Computed values

SnSiO$_{4}$ (P2$_{1}$), bismuth-for-tin substitution, substituted fraction x = 1/4; PBEsol; net spin moment of the cell: 1 μB; largest spin moment on one atom: 0.173 μB
theta-Al$_{2}$O$_{3}$, zirconium-for-aluminum substitution (4-fold site), substituted fraction x = 1/12; WC; net spin moment of the cell: 1 μB; largest spin moment on one atom: 0.616 μB
Y$_{2}$O$_{3}$ (R$\bar{3}$c), neutral interstitial hydrogen, supercell size: 30 atoms; r2SCAN+D3(BJ); net spin moment of the cell: 1 μB; largest spin moment on one atom: 0.409 μB
InGaAl2O6 (R3), N substituting for O (3-fold site), 8.33% N; PBE; net spin moment of the cell: 1 μB; largest spin moment on one atom: 0.508 μB
ZrTiS$_{4}$ (P$\bar{3}$m1), neutral sulfur vacancy (next to 3 Zr), supercell size: 24 atoms; PBE+rVV10L (remark: doubtful: the moment doesn't fit the electron count, so bands are partly filled on this k-mesh); net spin moment of the cell: 1.063 μB; largest spin moment on one atom: 0.144 μB
Cu$_{2}$ScAlO$_{4}$ (P2/m), neutral aluminum vacancy, supercell size: 32 atoms; PBEsol (remark: doubtful); net spin moment of the cell: 0.406 μB; largest spin moment on one atom: 0.076 μB
CdZnTe$_{2}$ (R3m), neutral zinc vacancy, supercell size: 28 atoms; PBE (remark: doubtful); net spin moment of the cell: 0.199 μB; largest spin moment on one atom: 0.022 μB
Ga$_{5}$AlP$_{3}$Sb$_{3}$ (P3m1), neutral gallium vacancy (site 4 of 5), supercell size: 36 atoms; PBE+D3 (remark: doubtful: the moment doesn't fit the electron count, so bands are partly filled on this k-mesh); net spin moment of the cell: 1.131 μB; largest spin moment on one atom: 0.391 μB